Computed values

a collision-limit estimate on r2SCAN-D4//PBE0-D3(BJ) predicts that the gas-phase reaction GeMe3(OiPr) → GeMe2(OiPr) + Me (remark: not checked against measurements) has a log10 of the upper-bound first-order rate constant (s⁻¹) in the high-pressure limit at 200 °C of -15.0, a log10 of the upper-bound first-order rate constant (s⁻¹) in the high-pressure limit at 300 °C of -9.2 and a log10 of the upper-bound first-order rate constant (s⁻¹) in the high-pressure limit at 400 °C of -5.1. a collision-limit estimate on CCSD(T)//PBE0-D3(BJ) gives the gas-phase reaction MoFCl4 → MoFCl3 + Cl (remark: not checked against measurements) a log10 of the upper-bound first-order rate constant (s⁻¹) in the high-pressure limit at 200 °C of -4.4, a log10 of the upper-bound first-order rate constant (s⁻¹) in the high-pressure limit at 300 °C of -0.7 and a log10 of the upper-bound first-order rate constant (s⁻¹) in the high-pressure limit at 400 °C of 1.9. a collision-limit estimate on PBE0-D3(BJ) gives the gas-phase reaction GaBr3(AsH3) → GaBr3 + AsH3 (remark: not checked against measurements) a log10 of the upper-bound first-order rate constant (s⁻¹) in the high-pressure limit at 200 °C of 11.3, a log10 of the upper-bound first-order rate constant (s⁻¹) in the high-pressure limit at 300 °C of 12.4 and a log10 of the upper-bound first-order rate constant (s⁻¹) in the high-pressure limit at 400 °C of 13.1. a collision-limit estimate on ωB97M(2)//PBE0-D3(BJ) gives the gas-phase reaction Co(acac)(C4H6) → Co(acac) + butadiene (C4H6: butadiene, acac: acetylacetonato) (remark: not checked against measurements; a ground state's spin is unsure) a log10 of the upper-bound first-order rate constant (s⁻¹) in the high-pressure limit at 200 °C of -4.4, a log10 of the upper-bound first-order rate constant (s⁻¹) in the high-pressure limit at 300 °C of -0.3 and a log10 of the upper-bound first-order rate constant (s⁻¹) in the high-pressure limit at 400 °C of 2.6. a collision-limit estimate on PBE0-D3(BJ) predicts that the gas-phase reaction NiCp(allyl) → NiCp + allyl (remark: not checked against measurements) has a log10 of the upper-bound first-order rate constant (s⁻¹) in the high-pressure limit at 200 °C of -11.5, a log10 of the upper-bound first-order rate constant (s⁻¹) in the high-pressure limit at 300 °C of -6.0 and a log10 of the upper-bound first-order rate constant (s⁻¹) in the high-pressure limit at 400 °C of -2.1. a collision-limit estimate on PBE0-D3(BJ) gives the gas-phase reaction [InMe2(OMe)]2 → 2 InMe2(OMe) (remark: not checked against measurements) a log10 of the upper-bound first-order rate constant (s⁻¹) in the high-pressure limit at 200 °C of -1.8, a log10 of the upper-bound first-order rate constant (s⁻¹) in the high-pressure limit at 300 °C of 2.0 and a log10 of the upper-bound first-order rate constant (s⁻¹) in the high-pressure limit at 400 °C of 4.6. a collision-limit estimate on ωB97M-V//PBE0-D3(BJ) predicts that the gas-phase reaction Rh(MeCp)(chd) → Rh(MeCp) + chd (chd: 1,3-cyclohexadiene) (remark: not checked against measurements; unsure, as CCSD(T) disagrees) has a log10 of the upper-bound first-order rate constant (s⁻¹) in the high-pressure limit at 200 °C of -13.5, a log10 of the upper-bound first-order rate constant (s⁻¹) in the high-pressure limit at 300 °C of -7.5 and a log10 of the upper-bound first-order rate constant (s⁻¹) in the high-pressure limit at 400 °C of -3.3. a collision-limit estimate on r2SCAN-D4//PBE0-D3(BJ) predicts that the gas-phase reaction InH2(NHtBu) → InH2 + NHtBu (remark: not checked against measurements) has a log10 of the upper-bound first-order rate constant (s⁻¹) in the high-pressure limit at 200 °C of -11.5, a log10 of the upper-bound first-order rate constant (s⁻¹) in the high-pressure limit at 300 °C of -6.3 and a log10 of the upper-bound first-order rate constant (s⁻¹) in the high-pressure limit at 400 °C of -2.6. a collision-limit estimate on PBE0-D3(BJ) gives the gas-phase reaction AlMe2Cl(NHMe2) → AlMe2Cl + HNMe2 (remark: not checked against measurements) a log10 of the upper-bound first-order rate constant (s⁻¹) in the high-pressure limit at 200 °C of 4.2, a log10 of the upper-bound first-order rate constant (s⁻¹) in the high-pressure limit at 300 °C of 6.7 and a log10 of the upper-bound first-order rate constant (s⁻¹) in the high-pressure limit at 400 °C of 8.4. a collision-limit estimate on PBE0-D3(BJ) predicts that the gas-phase reaction CF4 → CF3 + F (remark: not checked against measurements) has a log10 of the upper-bound first-order rate constant (s⁻¹) in the high-pressure limit at 200 °C of -39.5, a log10 of the upper-bound first-order rate constant (s⁻¹) in the high-pressure limit at 300 °C of -29.4 and a log10 of the upper-bound first-order rate constant (s⁻¹) in the high-pressure limit at 400 °C of -22.3. a collision-limit estimate on ωB97M-V//PBE0-D3(BJ) predicts that the gas-phase reaction GaCl2(dmae) → GaCl2 + dmae (dmae: 2-dimethylaminoethoxo) (remark: not checked against measurements; unsure, as CCSD(T) disagrees) has a log10 of the upper-bound first-order rate constant (s⁻¹) in the high-pressure limit at 200 °C of -30.4, a log10 of the upper-bound first-order rate constant (s⁻¹) in the high-pressure limit at 300 °C of -21.5 and a log10 of the upper-bound first-order rate constant (s⁻¹) in the high-pressure limit at 400 °C of -15.2. a collision-limit estimate on CCSD(T)//PBE0-D3(BJ) predicts that the gas-phase reaction Zr(CF3)Cl3 → ZrCl3 + CF3 (remark: not checked against measurements) has a log10 of the upper-bound first-order rate constant (s⁻¹) in the high-pressure limit at 200 °C of -10.8, a log10 of the upper-bound first-order rate constant (s⁻¹) in the high-pressure limit at 300 °C of -5.6 and a log10 of the upper-bound first-order rate constant (s⁻¹) in the high-pressure limit at 400 °C of -2.0.